{"compound": "InPbSb", "space_group": "R3m", "method": "SOGGA", "DOS within ~0.2 eV of EF [states/eV per atom]": 0.419}
{"compound": "Ni3CuAl2", "space_group": "P3m1", "system": "+2.4% equibiaxial strain in (11-20), other strain components zero", "method": "LDA", "DOS within ~0.2 eV of EF [states/eV per atom]": 0.722, "ΔE vs. the undeformed cell [meV per atom]": 16.50, "average in-plane stress (tensile positive) [GPa]": 9.008}
{"compound": "Sc2Cr2CSi2", "space_group": "C2/m", "system": "+3% uniaxial strain along [001]", "method": "mBEEF", "DOS within ~0.2 eV of EF [states/eV per atom]": 0.340}
{"compound": "titanium disulfide", "space_group": "R-3m", "system": "under 4 GPa pressure", "method": "LDA", "DOS within ~0.2 eV of EF [states/eV per atom]": 0.246, "mean magnitude of the group velocity on the Fermi surface [10⁵ m/s]": 3.798}
{"compound": "TaPt6Sn", "space_group": "P4/mmm", "system": "biaxially strained by -4.5% in the (001) plane", "method": "HSE", "DOS within ~0.2 eV of EF [states/eV per atom]": 0.472}
{"compound": "inverse Heusler Mn2CoGe", "space_group": "F-43m", "system": "-2.25% biaxial strain in the (001) plane", "method": "WC", "DOS within ~0.2 eV of EF [states/eV per atom]": 0.761, "mean magnitude of the group velocity on the Fermi surface [10⁵ m/s]": 1.272, "electron spin polarization in an energy window around EF [%]": 93.37, "largest local magnetic moment (spin contribution) [μB]": 2.491}
{"compound": "AuAl", "space_group": "P21/m", "system": "+1.5% [001] uniaxial strain", "method": "LDA", "DOS within ~0.2 eV of EF [states/eV per atom]": 0.243}
{"compound": "LiCuAg3Zn4", "space_group": "Imm2", "method": "WC", "DOS within ~0.2 eV of EF [states/eV per atom]": 0.272}